First-principles data

[r2SCAN meta-GGA] Y₄Ni₄Ga (space group #12): colour CIELAB (L*) = 79, colour CIELAB (a*) = 0.00, colour CIELAB (b*) = 2, colour CIELAB (C*) = 2
[r2SCAN meta-GGA] Zr₃Rh₂PtAl₃ (space group #189): colour CIELAB (L*) = 80, colour CIELAB (a*) = 0.00, colour CIELAB (b*) = 4, colour CIELAB (C*) = 4